r2SCAN predicts that hexagonal Pt3Ti3GeSi2 (space group #189) ((0001) in-plane biaxial strain of +2%, no out-of-plane cell relaxation) has a mean distance to the nearest neighbour of 2.539 Å, a shortest distance from Ge to its first shell of neighbours of 2.614 Å and a longest distance from Ge to its first shell of neighbours of 2.727 Å.

r2SCAN gives orthorhombic WV7CN5 (space group #38) (sheared by +1.8% between the [100] and [010] axes) a mean distance to the nearest neighbour of 2.004 Å, a shortest distance from C to its first shell of neighbours of 1.878 Å and a longest distance from C to its first shell of neighbours of 2.075 Å.

r2SCAN predicts that beta-WB (space group Cmcm) (+1.5% uniaxial strain along [001], other dimensions held) has a mean distance to the nearest neighbour of 2.113 Å, a shortest distance from B to its first shell of neighbours of 1.889 Å and a longest distance from B to its first shell of neighbours of 1.889 Å.

PBEsol predicts that trigonal AlGa2N3 (space group #156) ((0001) in-plane biaxial strain of +3%, no out-of-plane cell relaxation) has a mean distance to the nearest neighbour of 1.947 Å, a shortest distance from N to its first shell of neighbours of 1.906 Å and a longest distance from N to its first shell of neighbours of 1.984 Å.

PBEsol gives orthorhombic SnHfO4 (space group #65) ((001) in-plane biaxial strain of +2.4%, no out-of-plane cell relaxation) a mean distance to the nearest neighbour of 2.091 Å, a shortest distance from Sn to its first shell of neighbours of 2.100 Å and a longest distance from Sn to its first shell of neighbours of 2.132 Å.

PBEsol gives orthorhombic Sn2SiGeO8 (space group #71) ((001) in-plane biaxial strain of -2.25%, no out-of-plane cell relaxation) a mean distance to the nearest neighbour of 1.827 Å, a shortest distance from O to its first shell of neighbours of 1.760 Å and a longest distance from O to its first shell of neighbours of 2.075 Å.

rev-vdW-DF2 predicts that monoclinic Ge2SSe (space group #11) (uniaxial [100] strain of -2.4%, laterally clamped) has a mean distance to the nearest neighbour of 2.493 Å, a shortest distance from S to its first shell of neighbours of 2.448 Å and a longest distance from S to its first shell of neighbours of 2.491 Å.

PBE gives a nanosheet of hafnium(IV) sulfide (HfS2) (with the lattice vectors of PtS2) a mean distance to the nearest neighbour of 2.539 Å, a height between the outermost atoms of 2.960 Å and a mean distance from the Hf site to its 6 nearest neighbours of 2.539 Å.